Computed values

compound	space group	experiment	theory	result
Cd3BeTe4	P-43m, #215	-	r2SCAN	ε_inf 7.44; frequency of the lowest Γ-point optical mode 38 cm^-1; top of the phonon spectrum at Γ with the LO–TO correction applied 395 cm^-1; 1/ε_∞ − 1/ε_0 0.0388
LiSnP	R3m, #160	-	r2SCAN	ε_inf 9.33; minimum optical vibrational frequency 22 cm^-1; top of the phonon spectrum at Γ with the LO–TO correction applied 368 cm^-1; frequency of Li vibrating in phase with its periodic images 242 cm^-1
TlI-type thallium bromide	-	TlBr (Pm-3m): electronic permittivity = 5.4 (from n squared)	r2SCAN	ε_inf 5.37
BiPa2SbO8	I-4m2	-	r2SCAN	ε_inf 6.85; frequency of the lowest Γ-point optical mode -97 cm^-1; top of the phonon spectrum at Γ with the LO–TO correction applied 638 cm^-1
Ag3NbTe4	P-43m, #215	-	r2SCAN	ε_inf 7.20
PbScO2F	P4/mmm	-	r2SCAN	ε_inf 5.79; minimum optical vibrational frequency -185 cm^-1; top of the phonon spectrum at Γ with the LO–TO correction applied 634 cm^-1; maximum refractive index n over all polarization directions 2.46; largest principal Born effective charge of Sc 4.54 e
elpasolite-type K2NaGaF6	-	-	r2SCAN	ε_inf 2.02
FrLaO2	R3m, #160	-	HSE06	ε_inf 3.83; minimum optical vibrational frequency 34 cm^-1; highest phonon frequency 440 cm^-1
cubic perovskite sodium magnesium fluoride	-	-	r2SCAN	ε_inf 1.87; frequency of the lowest Γ-point optical mode -47 cm^-1; top of the phonon spectrum at Γ with the LO–TO correction applied 647 cm^-1
lithium molybdate (Li2MoO4)	Pmn21, #31	-	r2SCAN	ε_inf 2.83
Li2AuAlP2	Ibam, #72	-	r2SCAN	ε_inf 10.65
calcite-type indium borate	-	-	r2SCAN	ε_inf 3.42; frequency of the lowest Γ-point optical mode 155 cm^-1; top of the phonon spectrum at Γ with the LO–TO correction applied 1389 cm^-1